Simulation summary

| Compound | Functional | Remark | Cahill–Pohl κ_min at 300 K [W/(m K)] | κ_min (Cahill-Pohl, high-T limit) [W/(m K)] | Longitudinal wave velocity [km s⁻¹] | Transverse sound speed cT [km s⁻¹] |
|---|---|---|---|---|---|---|
| a-Ta₁₉.₁Y₇.₁Al₆.₁O₆₇.₆ | r²SCAN+rVV10 | a learned potential made the glass | 0.85 | 0.93 | 4.52 | 2.42 |